Computed values

| crystal | space group | case | functional | remark | result |
|---|---|---|---|---|---|
| tetragonal LiZnGeVN4 | I-4, tetragonal | - | r²SCAN+rVV10 | - | magnetic moment 0.00 μ_B/atom |
| tetragonal NbZn4Li3Se4S4 | P-4, tetragonal | copper at an interstitial site (Cu_i) | r²SCAN | - | total magnetic moment of the cell with one extra Cu atom relative to the pristine cell 1 μB |
| (211)-oriented cubic scandium carbide Sc4C3 surface | I-43d, cubic | - | r²SCAN+rVV10 | may be polar | surface energy γ 2.17 J m⁻² |
| (110)-oriented monoclinic zinc platinum oxide Zn2PtO4 surface | Cm, monoclinic | - | r²SCAN+rVV10 | may be polar | surface energy γ 1.60 J m⁻² |